Calculated properties

rhombohedral I6Na2Tc in R-3, I-site Te, 1 of 24 replaced by r2SCAN+rVV10 → lattice constant a 7.538 Å, lattice constant c 18.66 Å, mean distance from the doped site to its 3 nearest neighbours 3.149 Å, change in volume per atom -0.056 %
tetragonal CsF4MgTl in I4mm by DFT (r2SCAN) → lattice constant a 4.066 Å, lattice constant c 14.91 Å
CdZn2S3 in R3m, Hg substituting for Zn (site 1 of 2), 1 in 8 by DFT (r2SCAN) → lattice constant a 3.942 Å, lattice constant c 29.33 Å, mean distance from the doped site to its 4 nearest neighbours 2.536 Å, change in volume per atom 2.413 %
orthorhombic Mg3O8V2 in Cmce, vanadium-site Nb, 1 of 4 replaced by DFT (r2SCAN) → lattice constant a 6.057 Å, lattice constant b 11.56 Å, lattice constant c 8.359 Å, mean distance from the doped site to its 4 nearest neighbours 1.855 Å, change in volume per atom 2.331 %